Computed values

Formula & Symmetry & Method & Result \\
\hline
hexagonal Li6SbBi & P-6m2 & LDA & computed lowest direct bandgap 1.232 eV \\
cubic ordered CdSe0.75S0.25 & P-43m & PET-OMat-S (machine-learned potential) & cell volume per atom 28.9 A^3/atom \\